DFT results

| Crystal | Space group | Case | Functional | Remark | Result | measured |
|---|---|---|---|---|---|---|
| epsilon-indium monoselenide | - | Ag substitutional on In (site 1 of 2), substituted fraction x = 1/16 | rVV10 | doubtful | substitution energy 1.56 eV | - |
| Au<sub>4</sub>In (100) surface | No. 87 | 13.2 Å thin film | LDA | - | density of states within about 0.2 eV of the Fermi energy 0.276 states/eV per atom | - |
| perovskite RbUO<sub>3</sub> | - | K substitutional on Rb, substituted fraction x = 1/7 | HSE06 | - | calculated energy of the lowest unoccupied state relative to the highest occupied state 3.401 eV; net magnetic moment of the simulation cell (spin only) 7 μB; largest local spin magnetic moment μ<sub>spin</sub> 0.878 μB | - |
| PbSnTe<sub>2</sub> | No. 38 | - | r²SCAN+rVV10 | doubtful | harmonic average of the effective mass of holes over crystal directions 0.143 mₑ | Pb0.50Sn0.50Te (alloy, NaCl type, Fm-3m): hole mass 0.385 m_e (4.5e+20 carriers per cm³, 77 K, susceptibility mass, p-type, Drude fit, infrared reflectivity) |